formula; symmetry; case; functional; remark; result
Ti5Pd(100) slab; Cmmm; 4.4 Å thick film; hybrid DFT (HSE06); -; calculated band gap 0.0 eV
CoNi4Cu(101) slab; P4/mmm; 7.2 Å thick film; DFT (PBEsol); -; calculated band gap 0.0 eV
β-distrontium silicate; -; Mg_Si center, sublattice concentration 1/4; r2SCAN+D3(BJ)-ATM; -; "net spin moment of the cell 2 μB; largest spin moment on one atom 0.608 μB"
silver chromium thiophosphate; P2/c; -; PBEsol+DMFT; not the ground state; "largest lasting moment of a d shell in the paramagnet 3.142 μB; largest instantaneous moment of a d shell 3.350 μB"
Y3MnAl3Ge2(10-10) slab; P-62m; 17.9 Å thick film; MS0; "not the ground state; doubtful: it includes the strain energy of another functional's geometry"; surface energy 1.2 J/m²
BaHfSe3; Cmcm; -; hybrid DFT (HSE06); -; volume 30 Å³ per atom
γ-titanium monoaluminide; -; Pb_Ti center, sublattice concentration 1/16; r2SCAN+rVV10; -; density of states within about 0.4 eV of the Fermi level 0.739 states/eV per atom
Ca2ZnCdP2; P2/m; -; hybrid DFT (HSE06); -; mean distance from P to its 7 nearest neighbours 2.799 Å